Computed values

r2SCAN+rVV10 run on HF adsorbed on hydroxylated tetragonal SrTiO3(001), SrO-terminated, with 3.3 OH bridging two Sr and 3.3 lattice OH per nm², coverage 0.83 per nm², reacted: split into F (on Sr) and H (on O), 1 F-H bond opened (remark: the real surface's reconstruction is left out; the surface is metastable, as it has a lower form) finished: shortest bond from adsorbate F to surface Sr = 2.36 Å, shortest bond from adsorbate H to surface O = 0.98 Å, shortest hydrogen bond (O-H···F, from the surface's H to the acceptor) = 1.63 Å